{"compound": "amorphous HfO2 surface bearing 6.7 OH groups per nm²", "system": "H2O adsorbed on a full inhibitor layer of octylphosphonic acid (bound by OctPO3H2 + OH* → PC8H17O3* + H* + H2O; 5.0 per nm²), in-plane cell area 1.19 nm², pressure of the gas 10 Pa", "method": "transition-state theory on ωB97M-V//r²SCAN+rVV10", "remark": "r2SCAN+rVV10 missed its lab check on layers' densities and losses; one patch of a glass that a learned potential made", "log10 of the equilibrium fractional coverage of the molecular (non-dissociated) precursor state at 250 °C, ignoring its reactions": -10.1}
{"compound": "amorphous SiO2 surface with a Si-CH3 density of 4.1 nm⁻²", "system": "tetrakis(ethylmethylamido)hafnium adsorbed, in-plane cell area 1.45 nm², pressure of the gas 10 Pa", "method": "transition-state theory on ωB97M-V//r²SCAN+rVV10", "remark": "not checked against measurements; one patch of a glass that a learned potential made; the slab may have a lower form", "log10 of the equilibrium fractional coverage of the molecular (non-dissociated) precursor state at 250 °C, ignoring its reactions": -6.8}
{"compound": "clean (100) surface of TiN", "system": "bis(acetylacetonato)dicarbonylruthenium adsorbed, in-plane cell area 1.78 nm², pressure of the gas 10 Pa", "method": "transition-state theory on rev-vdW-DF2//r²SCAN+rVV10", "remark": "not checked against measurements; the adsorbed molecule has a nearly broken bond", "log10 of the equilibrium fractional coverage of the molecular (non-dissociated) precursor state at 250 °C, ignoring its reactions": 0.0}
{"compound": "clean W(110) surface", "system": "trichloro(cyclopentadienyl)hafnium adsorbed on a full inhibitor layer of butanethiol (bound by BuSH → C4H9S* + ½ H2; 6.1 per nm²), less one molecule per cell,, in-plane cell area 1.48 nm², pressure of the gas 10 Pa", "method": "transition-state theory on optB88-vdW//r²SCAN+rVV10", "remark": "not checked against measurements; the reference layer relaxed to a lower form; with estimated vibrations", "log10 of the equilibrium fractional coverage of the molecular (non-dissociated) precursor state at 250 °C, ignoring its reactions": -8.4}